Calculated properties

We ran DFT (PBEsol) on GaRuMg in Pmmm ((100) in-plane biaxial strain of +0.8%) (remark: without LO-TO splitting) and found that its highest-frequency Γ mode without LO–TO splitting is 312 1/cm.

When SnSiO4 in I-4 (P = 7.5 GPa) is calculated with DFT (r2SCAN) (remark: without LO-TO splitting), the highest-frequency Γ mode without LO–TO splitting is 955 1/cm.

We ran DFT (PBEsol) on D022 tantalum trialuminide ((001) in-plane biaxial strain of +2%) (remark: without LO-TO splitting) and found that its highest-frequency Γ mode without LO–TO splitting is 332 1/cm.

When NaRbTeI6 in P312 is calculated with PET-MAD-S 1.6 (machine-learned potential) (remark: doubtful: it relaxed to a cell whose proportions differ from the given one's by over 8%; without LO-TO splitting), the highest-frequency Γ mode without LO–TO splitting is 178 1/cm.